compound; symmetry; case; theory; remark; result
F at the Σ9 (221)[1-10] symmetric tilt grain boundary in fcc Ir; -; substituting for Ir 1.5 Å from the boundary plane, one solute atom per 0.89 nm²; r²SCAN; this method missed its lab check; energy of the segregated solute minus that of the solute on a substitutional site in bulk Ir -0.96 eV
polar orthorhombic (Pca21) ZrO2 with Sr on 6.25% of the cation sites and compensating vacancies on 3.12% of the O sites; -; (111) film at 0% biaxial strain, one quasi-random Zr30Sr2O62 cell; DFT-LDA; not checked against measurements; "lattice constant a 5.231 Å; b lattice parameter 5.021 Å; lattice constant c 5.082 Å"
monoclinic zirconia; -; (C_O–H_i) defect complex, charge +1, at a 3-fold site of O, C1 symmetry, local vibrational mode: the 3rd highest of 3, mainly a stretch of O-C; r²SCAN; its lab check passed, but had no case like this; "Δω_harm (¹²C→¹³C at defect C) -20.9 cm^-1; harmonic wavenumber shift Δν for ¹⁸O-for-¹⁶O substitution at one oxygen atom 1.50 Å from the defect's carbon -14.3 cm^-1"
gas-phase ion-pair formation e⁻ + SnEtCl2 → SnEtCl⁺ + Cl⁻ + e⁻; -; -; r²SCAN-D4//ωB97X-D3(BJ); not checked against measurements; minimum energy thermochemically required for the reaction at 0 K 7.16 eV
interstitial H in amorphous In-Ga-Zn oxide (In:Ga:Zn = 5:1:3); -; mean over samples, Fermi level at the conduction band minimum, against ½H2; r²SCAN; "a learned potential made the glass; not checked against measurements"; "defect formation energy at the lowest-energy site, q = +1 -1.61 eV; energy of formation at the most favourable site (charge -1, only the hydride included at -1) 0.97 eV"
interstitial Ru atom in phosphosilicate glass with P/Si ratio 1/8; -; charge state +3, averaged over the lowest-energy site in each cell; r²SCAN; the glass is a bond-switching model; "Bader charge on the Ru atom 1.66 e; total magnetisation 3 μ_B"
carbon impurity at the CSL Σ3 (111)[1-10] symmetric tilt boundary in face-centred cubic copper; -; substitutional at a Cu site 1.2 Å from the GB plane, one solute per 0.66 nm²; r²SCAN; "this method missed its lab check; the solute relaxes over 1 Å off that site"; segregation energy relative to an interstitial site in bulk Cu (negative = favorable segregation) 0.95 eV
Re(0001) substrate with a pseudomorphic Au coating; -; -; RPBE; the same calculation in r2SCAN+rVV10 missed its lab check on wetting; "differential formation energy per atom of monolayer 1, unstrained bulk metal reference (wetting if negative) -0.42 eV; layer 2 addition energy per atom, relative to the equilibrium bulk metal -0.01 eV; layer 3 addition energy per atom, relative to the equilibrium bulk metal 0.05 eV; surface energy change Δγ at 1 ML, with the film metal referenced to its bulk -1.01 J m⁻²; binding energy per atom of the first monolayer relative to free atoms (positive = bound) 2.88 eV; energy change per atom on swapping the first monolayer with the substrate's outermost layer 1.64 eV"
aqueous-phase transformation of the distorted octahedral complex [Ce(OH)4(H2O)2] into the trigonal bipyramidal complex [Ce(OH)4(H2O)] (both singlets); -; reaction balanced with liquid water; PBE0-D3(BJ)/SMD//B3LYP-D4 with no outer waters; not checked against measurements; ΔG° at 25 °C 3.6 kJ/mol
Ta3Ru5B2; P4/mbm, No. 127; geometry optimized at the r²SCAN level; LAK + Boltzmann transport with a constant relaxation time; "the same calculation in r2SCAN missed its lab check on Hall coefficients for a constant mean free path; so anisotropic that a polycrystal's value can lie far from the mean"; "initial slope dρ_H/dB of the ordinary Hall resistivity for B ∥ a at 295 K (negative if electron-like) -8.51 ×10⁻¹⁰ m³/C; low-field ordinary Hall coeff. (295 K, B ∥ c, n-type negative) 25.5 ×10⁻¹⁰ m³/C; ordinary Hall effect (OHE) coefficient averaged over orientations at 295 K (weak field, negative for electrons) 2.83 ×10⁻¹⁰ m³/C"
regular Ga-O bond near the interface of Al2O3 on GaN(0001); -; 0.1 Å into the amorphous Al2O3 from interface 1, the Ga face, (0001), of GaN against Al2O3, total charge 0, reaction: Ga-O + H2 → Ga-H + H-O; HSE06 + transition-state theory with a kT/h prefactor; "one path at one site in one model; not checked against measurements"; "log10 of the ZPE-corrected forward rate constant in s⁻¹ at 125 °C 3.0; log10 of the ZPE-corrected forward rate constant in s⁻¹ at 400 °C 7.3; zero-point-corrected log10 of the reverse reaction rate in s⁻¹ at 125 °C 9.9; zero-point-corrected log10 of the reverse reaction rate in s⁻¹ at 400 °C 11.4"
reaction of HF with Ge(OH)3–OSi(OH)3 (model compound for oxidized SiGe) that cleaves the Ge–O linkage in aqueous solution; -; 3 extra explicit H2O, [etchant] = 1 M, associative pathway; ωB97M-V/SMD//B3LYP-D4; "this method missed its lab check; the change with temperature is unreliable"; "maximum Gibbs energy rise from the reactants or any minimum to a later transition state at 80 °C 42.2 kJ/mol; base-10 logarithm of the per-bond Eyring rate in s⁻¹ at 80 °C and an etchant concentration of 1 mol L⁻¹ 6.6"
gaseous Ni(CO)2; -; name: dicarbonylnickel; binary-encounter-Bethe (BEB) theory on Hartree-Fock orbitals with an ωB97M-V threshold; "not checked against measurements; its ionization threshold is unsure; Hartree-Fock's electronic state may differ from DFT's"; "rate coefficient for ionization by electron impact (Maxwell–Boltzmann distribution, k_BT_e = 2 eV) 2.4e-16 m³/s; rate coefficient for ionization by electron impact (Maxwell–Boltzmann distribution, k_BT_e = 3 eV) 1.5e-15 m³/s; rate coefficient for ionization by electron impact (Maxwell–Boltzmann distribution, k_BT_e = 5 eV) 8.7e-15 m³/s; rate coefficient for ionization by electron impact (Maxwell–Boltzmann distribution, k_BT_e = 10 eV) 4.7e-14 m³/s"
the reaction C2* → 2 C* on Si-terminated tetragonal MoSi2(112); -; -; rev-vdW-DF2; "the surface itself rearranges; a much lower path may exist"; "carbon–carbon distance in the transition structure (bond being broken) 1.92 Å; magnitude of the imaginary frequency at the transition state in the rigid-slab approximation 221 cm^-1; net Bader charge of the adsorbate at the transition state -3.34 e; ZPE difference between transition state and initial state -0.06 eV"
gas-phase dissociative electron attachment e⁻ + ReO(OMe) → Re(OMe) + O⁻; -; -; PBE0-D3(BJ)//ωB97X-D3(BJ); not checked against measurements; minimum energy thermochemically required for the reaction at 0 K 5.63 eV
amorphous InGaZnO4 of low density (5.53 g/cm³); -; Ga atom (bonded to 4 O at 1.84 to 1.89 Å), defect-free, quenched sample 4; r²SCAN with semicore states; "such values missed their lab check; a learned potential made the glass"; ⁷¹Ga quadrupole coupling C_Q (eQV_zz/h) 16.1 MHz